Calculated properties

When a restructured amorphous Si3N4 surface bearing NH2 and NH following uptake of 1.7 HF per nm² (in-plane supercell area: 1.16 nm2) is calculated with rev-vdW-DF2//r2SCAN+rVV10 (remark: a rebuilt layer, which a real surface needn't reach; one patch of a glass that a learned potential made; the starting surface has a lower form), the ΔV_vac relative to the unmodified surface, referenced to the bulk-like potential in the slab interior is -0.38 eV.